Calculated properties

At the r²SCAN level, Mg₂GaVN₄ (space group Pmn2₁, no. 31) shows a shortest V–N distance of 1.78 Å, a shortest Ga–N distance of 1.93 Å and a shortest Mg–N distance of 2.05 Å.

At the r2SCAN+rVV10 level, Ba₂ZnP₂ (space group Ibam, no. 72) shows a shortest Zn–P distance of 2.50 Å and a shortest Ba–Zn distance of 3.20 Å.

According to r2SCAN+U, Ba₃MgMo₂O₉ (space group C2, no. 5) has a shortest Mo–O distance of 1.88 Å, a shortest Mg–O distance of 2.07 Å and a shortest Ba–O distance of 2.81 Å.

According to r2SCAN+U, MnZrF₆ (space group R3̄, no. 148) has a shortest Zr–F distance of 2.02 Å and a shortest Mn–F distance of 2.11 Å.

At the r2SCAN+rVV10 level, ZnGaAlTe₄ (space group I4̄, no. 82) shows a shortest Al–Te distance of 2.63 Å, a shortest Ga–Te distance of 2.63 Å and a shortest Zn–Te distance of 2.65 Å.

At the r²SCAN level, Na₂BO₂(OH) (space group Pnma, no. 62) shows a shortest H–O distance of 1.03 Å, a shortest B–O distance of 1.35 Å and a shortest Na–O distance of 2.27 Å.

According to r2SCAN+rVV10, Bi₄MgTe₇ (space group P3̄m1, no. 164) has a shortest Mg–Te distance of 2.99 Å and a shortest Bi–Te distance of 3.04 Å.

According to r²SCAN, 211 MAX phase Nb₂AlC has a shortest Nb–C distance of 2.18 Å and a shortest Nb–Al distance of 2.87 Å.